First-principles data

1. bare RuAl(110), surface Ru atom (bonded to H, 6 Al and 4 Ru, and to C of the adsorbate; level with the adsorbate-free surface's top heavy atom; one of 2 alike) beside intact adsorbed CoCp2, coverage 1.00 per nm²: r²SCAN ΔSCF on r²SCAN+rVV10 geometries (remark: its lab check passed, but had no case like this; partly dissociated, with a bond stretched by over 18%; at best metastable, as a reacted form is lower) Ru 3d5/2 binding energy shift relative to the substrate peak 0.31 eV, Ru 3d5/2 core-level shift excluding final-state screening, relative to the same line of the substrate 0.34 eV, core-hole screening contribution to the Ru 3d5/2 BE shift relative to the substrate signal -0.03 eV